compound  symmetry  functional  density [g/cc]  energy relative to the most stable decomposition products [meV per atom]
TiLiKF₅  P4/nmm, No. 129  r2SCAN+U  3.17  89